Computed values

r²SCAN predicts that a (112)-oriented CuAu-ordered InGaSb₂ surface in P4̄m2 has a γ_surf of 0.5 J m-2.
HSE06 with spin-orbit coupling gives Hg₃P₈ in P3̄m1 an Eg,dir − Eg (HSE06+SOC) of 0.16 eV and a decrease in the HSE06 bandgap on including SOC of 0.00 eV.